r2SCAN+rVV10 run on bilayer of MoSSe (S-Mo-Se from the bottom) in AbA CaC stacking, sites lettered from the bottom, anions in capitals (remark: not checked against measurements) finished: ΔE_tot w.r.t. AbA BcB stacking = 5.86 meV per unit cell, electrostatic potential jump from the vacuum below to the vacuum above = 1441.4 mV, 2D electron density lost by the bottom layer to the top layer = 1.33 ×10¹² cm⁻²
rev-vdW-DF2 run on V_Mo–H_ad complex (V = vanadium) in free-standing ML 2H-MoTe2 finished: q at EF = E_VBM + Eg/2 = 0.00 e
rev-vdW-DF2 run on elementary step SiH3OH* + * → SiH3* + OH* on Mo(110) (remark: it probably has a faster way to split) finished: length of the breaking O-Si bond in the transition state = 2.46 Å, imaginary frequency of the transition state (magnitude, rigid slab) = 199 cm⁻¹, net Bader charge of the adsorbate at the transition state = -0.92 e, ΔE_ZPE‡ for the forward reaction = -0.01 eV
r2SCAN+rVV10//rev-vdW-DF2 run on reaction Ir(cod)* → Ir* + cod* on Si-terminated IrSi(011) (axes b < a < c), cod: 1,5-cyclooctadiene (remark: this method puts whole depositions too far uphill) finished: reaction energy at infinite separation of the adsorbed species = 1.38 eV
r2SCAN on HSE06 geometries run on α-quartz SiO2 [P3221], arsenic substitutional on silicon paired with interstitial hydrogen (As(Si)–H(i)), charge -1, spin 1/2, about C1 symmetry, nucleus: O with 1 Si at 1.58 Å and 1 As at 1.92 Å, 1.92 Å from the atom with the most spin (remark: this charge is never the stable one; the sign means little, as η is near 1) finished: ¹⁷O quadrupole coupling constant = -3.39 MHz
DFT-r2SCAN run on O vacancy with 2 of its neighboring O swapped for 2 N, near the a-Al2O3/a-InGaZnO4 interface, 1.5 Å into the amorphous InGaZnO4 from interface 1 (remark: one site in one model; shallow levels aren't counted) finished: stable charge state at the a-InGaZnO4 VBM = 3 e, stable defect charge for the Fermi level at the bottom of the conduction band of amorphous InGaZnO4 = 0.00 e
LAK on r2SCAN geometries run on low-density non-crystalline InGaZnO4 (mass density 5.24 g/cm³), O atom (of a hydroxyl; neighbours Zn at 1.96 Å (which has 4 O), In at 2.13 Å (5 O); H at 0.966 Å; 0.97 Å from the defect) at interstitial H (charge +1; as a hydroxyl; nearest metals Zn at 2.5 Å, In at 2.7 Å, Ga at 3.2 Å, Ga at 3.4 Å and Zn at 3.5 Å) (remark: such values missed their lab check; a learned potential made the glass) finished: ¹⁷O quadrupolar coupling constant C_Q = -6.52 MHz, electric field gradient asymmetry parameter = 0.57
LAK on r2SCAN geometries run on amorphous In-Zn oxide (In:Zn = 1:3), H atom (neighbours Zn at 1.61 Å (which has 3 O), Zn at 1.76 Å (4 O); nearest O at 2.67 and 2.73 Å; H at 1.84 Å) at an O vacancy holding two H (charge +1; as two H on metals; the missing O was bonded to 2 In and 2 Zn; nearest metals Zn at 1.8 Å, Zn at 2.4 Å, In at 2.5 Å, In at 2.6 Å and Zn at 2.7 Å) (remark: a learned potential made the glass; the structure isn't a minimum in HSE06; this form is never the stable one in HSE06) finished: site-projected s spin magnetisation (PAW sphere) = 0.044 electrons
r2SCAN+rVV10//rev-vdW-DF2 run on MoH2Cp adsorbed on Si-terminated Mo5Si3(110) (remark: the same calculation in rev-vdW-DF2 missed its lab check) finished: E_form (ref. Mo(s), CH4(g), H2(g)) = 4.03 eV
r2SCAN+rVV10 on rescaled rev-vdW-DF2 geometries run on single Mg dopant replacing a host atom 2.3 Å under the Pt(111) surface (remark: the same calculation in rev-vdW-DF2 missed its lab check on pure metals) finished: Mg-for-Pt substitution energy vs. solid magnesium and platinum = -2.92 eV, segregation energy E_seg with respect to the same type of site at a depth of 4.6 Å (negative if this site is favoured) = -0.24 eV
rev-vdW-DF2 run on Ru(acac)3* → Ru(acac)2* + acac* on H-precovered Ru(0001) (7.5 H/nm²), 1.59 nm² cell, acac: acetylacetonate (remark: this method missed its lab check on clean surfaces' barriers; DFT didn't follow the whole path; the clean surface's value is doubtful) finished: change in apparent activation energy relative to the clean surface, both measured from the gas phase = 0.37 eV
DFT-r2SCAN run on Ge [Fd-3m], in shear on (110) along [1-10], other stresses relaxed finished: change in volume when sheared to 21% strain = -0.6 %, change in volume when sheared to 24.5% strain = -1.0 %, change in volume when sheared to 28% strain = -1.4 %, change in volume when sheared to 31.5% strain = -2.0 %, change in volume when sheared to 35% strain = -2.8 %, change in volume when sheared to 38.5% strain = -3.7 %
CCSD(T)//ωB97X-D3(BJ) run on dissociative ionization of gaseous Ga(O2CH)2 by electron impact to give Ga(O2CH), rearranged O2CH⁺ and 2 outgoing electrons (remark: not checked against measurements) finished: Eth (thermochemical, 0 K) = 9.91 eV
DFT-HSE06 run on alpha-quartz GeO2, indium substitutional on germanium (In(Ge)) (remark: a further charge may be stable; not checked against measurements) finished: most positive stable charge state = 3 e, lowest value of q among the stable charge states = -1 e
PBEsol (partly with r2SCAN force constants) + T-matrix and Boltzmann transport run on zinc-blende GaAs [F-43m], phosphorus substitutional on gallium (P(Ga)), charge +1, 1 unpaired electron, no free-carrier scattering, 1e20 defects/cm³ (remark: the same calculation in r2SCAN missed its lab check on dopants that give free carriers; leaves out scattering by the defect's spin or reorientation; from a small supercell, whose images affect the defect strongly) finished: phonon thermal conductivity at 300 K with the defect's mass mismatch but unchanged force constants = 32.9 W/m·K
ωB97M-V/SMD//B3LYP-D4 run on TS3 for Si–Ge cleavage by HF in the SiGe cluster model SiH(OH)2-GeH3 in aqueous solution, 3 further explicit waters, etchant at 1 mol/L, associative path; at this point: H transfer finished: IAO charge on the central Si atom = 1.75 e, leaving-germanium IAO charge = -0.22 e
r2SCAN + a Boltzmann size-effect model run on V [Im-3m], (111) top surface, current along [10-1], single crystal with fully diffuse surfaces (remark: the mean free path is too short for Boltzmann transport to be reliable) finished: electrical resistivity as a 5 nm thin film at 295 K = 32.5 μΩ·cm, electrical resistivity as a 10 nm thin film at 295 K = 30.9 μΩ·cm, electrical resistivity as a 20 nm thin film at 295 K = 30.2 μΩ·cm
DFT-r2SCAN run on Σ21 (4-21)[11-2] symmetric tilt grain boundary in rock-salt HfN (remark: not checked against measurements) finished: W_sep = 2.89 J m⁻²
DFT-r2SCAN run on a-In-Ga-O (In:Ga = 1:5) containing an H_i defect, charge -1, with H bonded to Ga at 1.71 Å, In at 1.80 Å, and 2.25 Å from the nearest O (remark: a learned potential made the glass; this method's wavenumbers just missed their lab check) finished: highest harmonic wavenumber of H = 1773 cm⁻¹, Bader charge of the hydrogen atom = -0.46 e
B2GP-PLYP-D3(BJ)//ωB97X-D3(BJ) run on the gas-phase dissociative electron attachment e⁻ + HfCl2(NEtMe) → HfCl2⁻ + NEtMe (remark: not checked against measurements) finished: Eth (thermochemical, 0 K) = 2.84 eV
B3LYP-D4/C-PCM run on the first intermediate in the aqueous cleavage of the Si-H bond of SiH2F-H by water, 3 further explicit waters, in pure water, associative path; at this point: adduct finished: internuclear distance of the scissile Si–H bond to the leaving group = 1.474 Å, Si-O bond length (entering group) = 2.360 Å, angle between the newly formed bond and the leaving-group bond = 78 degrees
r2SCAN+rVV10 run on H-covered Si(100)-p(2×1) with all dimers doubly occupied (one H per dimer Si), C atom (in C10H14IrO4; bonded to O and 2 C; one of 4 alike) of the adsorbed product of the step Si-H* + Ir(acac)3 → Si-Ir(acac)2* + Hacac, coverage 0.85 per nm² (remark: the product may have lower forms) finished: C–O bond length = 1.28 Å, shortest C–C bond = 1.40 Å, largest bond length d(C–C) = 1.50 Å, z − z(top heavy atom of the adsorbate-free surface) = 3.0 Å
r2SCAN with a full core hole run on amorphous In-Ga-Zn oxide (In:Ga:Zn = 4:2:3), O atom (neighbours Ga at 1.82 Å (which has 4 O), Zn at 1.99 Å (5 O), In at 2.08 Å (6 O); 3.38 Å from the defect) at an O vacancy (charge 0; the missing O was bonded to 1 In and 2 Ga; nearest metals Ga at 1.5 Å, In at 1.7 Å, Ga at 2.9 Å, In at 3.0 Å and Zn at 3.2 Å) (remark: such values missed their lab check; a learned potential made the glass) finished: O K-edge XANES onset shift (same atom, with defect minus without) = -0.26 eV, O K-edge XAS centroid shift vs. the same atom in the defect-free structure = 0.20 eV
r2SCAN+rVV10 in VASP run on SnI4 adsorbed on bare Cu(111), coverage 1.14 per nm², reacted: split into SnI2 (on Cu) and 2 × I (on Cu), 2 I-Sn bonds opened (remark: this method missed its lab check) finished: adsorption energy of the reacted state relative to the gas-phase molecule (negative if exothermic) = -5.37 eV